According to BEEF-vdW, Ag3SnF7 in R3m has a computed smallest direct gap of 1.054 eV.
According to DFT-r2SCAN, orthorhombic PtTe₅ in Cmmm has an average volume per atom of 31.5 A^3/atom.
At the GW (G0W0 from r2SCAN) level, rhombohedral Cd₃ZnS₄ in R3̄m (at a pressure of 12 GPa) shows a computed smallest direct gap of 1.085 eV and a median photon energy hν for optical transitions of 6.014 eV.
At the r2SCAN+rVV10 level, rhombohedral ScRh₂Ga₄ in R3̄m shows an average volume per atom of 15.7 A^3/atom.
According to PET-OMat-S+D3(BJ) (machine-learned potential), monoclinic Sb₄S₂TeSeCl₄ in Cm (remark: doubtful: it relaxed to a cell whose proportions differ from the given one's by over 8%) has an average volume per atom of 27.9 A^3/atom.
At the HSEsol level, Ti5Fe4Au in P4/mmm shows a N(E) within ~0.2 eV of EF of 0.342 states/eV per atom.
According to GFN1-xTB (tight binding), monoclinic PbTi₃O₇ in P2₁/m (-1.5% uniaxial strain parallel to [010]) has an average volume per atom of 10.6 A^3/atom.
According to DFT-r2SCAN, trigonal BaYZn₂Ga₂ in P3̄m1 has a heat of formation of -0.56 eV per atom.